formula	symmetry	case	functional	D(E) averaged from about 0.2 eV below to about 0.2 eV above EF [states/eV per atom]
Zr4PtGa	I422	(100) surface, 13.3 Å film	rev-vdW-DF2	1.167
AuHfIn	#63	(0 0 1) face, 8.4 Å film	r²SCAN+SOC	0.453